[r2SCAN] GdAuZn2 in Fm-3m: density ρ = 11.09 g/cm³, ΔE vs. competing phases = 111 meV/atom, energy of cohesion = 3.05 eV atom⁻¹, Fermi-level density of states = 0.26 per eV per atom
[r2SCAN] CsAuF6 in R-3: density ρ = 5.19 g/cm³, energy of cohesion = 2.89 eV atom⁻¹